| compound | space group | theory | result |
|---|---|---|---|
| zinc titanium nitride | No. 122 | DFT (r2SCAN) | NN Ti–N separation 1.92 angstrom; NN Zn–N separation 2.04 angstrom |
| Cu₂InGaSe₄ | No. 121 | DFT (r2SCAN) | NN Cu–Se separation 2.41 angstrom; NN Ga–Se separation 2.44 angstrom; NN In–Se separation 2.62 angstrom |